DFT results

Calculations on ordered Hf0.5Zr0.5O2 [Pm] (1 + 1 superlattice) with HSE06+BSE yield a lowest direct exciton binding energy of 0.578 eV and a BSE refractive index at 589 nm of 2.331.
Calculations on Ge1 N1 Ti3 [Cmcm] with DFT (PBEsol) yield a mean atomic volume of 13.1 Å^3/atom.
With DFT (PBEsol), we obtain for ZrVPt4Ga2 [P-6m2] (1 + 1 superlattice) a computed band gap of 0.00 eV.
With rev-vdW-DF2, we obtain for Mn1 Ni1 S1 Se1 [Pmm2] (3 + 3 superlattice) (remark: doubtful: differences from other cells or methods may come from unequal k-meshes, smearings or other settings) a mean density of states in a window of roughly ±0.4 eV centred on EF of 0.739 states/eV per atom.
Calculations on Co1 In1 Ni1 Pd1 Sb1 [Pmm2] (1 + 1 superlattice) with DFT-LDA yield a total magnetic moment per atom of 0.02 μ_B/atom.
Calculations on NbIr3 [P63/mmc] with r2SCAN meta-GGA yield a ΔHf of -0.68 eV atom⁻¹.
Calculations on a sheet of SnHgSe2 (two layers, turned 180°, Se over Sn) with HISS yield a computed smallest direct gap of 0.255 eV.
With RPA@PBEsol, we obtain for Al1 Fe1 Mn2 [P4/mmm] (remark: doubtful: it includes the strain energy of another functional's geometry) a ΔHf of -0.07 eV atom⁻¹.
Calculations on a sheet of Po3Bi2 (two layers, parallel, Po over a deeper Po) with TM yield a computed band gap of 0.19 eV.
With PBEsol+DMFT, we obtain for Ga1 Mo6 Rh1 [Pm-3] a computed band gap of 0.00 eV.
Calculations on an isolated sheet of Mg1 O6 Si2 Sn1 (two layers, parallel, Sn over Si) with HSE06+D3 (remark: doubtful) yield a CBM depth below vacuum of 0.68 eV.
Calculations on Ru2 Si2 Zr1 [I4/mmm] with HSE06 hybrid DFT yield a computed band gap of 0.00 eV.